DFT results

formula  symmetry  system  functional  net magnetic moment [μB per atom]
orthorhombic TaV₃O₈ (tantalum vanadium oxide)  Amm2  under uniaxial strain of -1% in the [010] direction  GGA-PBEsol  0.33